First-principles data

When ordered Sn$_{0.5}$Ge$_{0.5}$ [Pmma] is calculated with PW91 (remark: doubtful), the electronic density of states near the Fermi level (within about 0.2 eV) is 0.119 states/eV per atom.
We ran vdW-DF-C09 on B1 Ga1 P2 [P3m1] and found that its m$_e$* is 0.31 m_0.